Computed values

Within optB86b-vdW, antiparallel bilayer HfS<sub>2</sub> sliding from AbC AcB to AbC BaC stacking (biaxial strain ε = -2%, site order: bottom to top, uppercase = anion) (remark: not checked against measurements; sensitive to the choice of valence shells) is found to have an interlayer binding energy per unit area of 21.61 meV/Å², an energy barrier for interlayer sliding of 11.10 meV per unit cell, an energy barrier per unit area for interlayer sliding of 1.023 meV/Å² and a peak interlayer shear stress τ<sub>max</sub> of 251 MPa.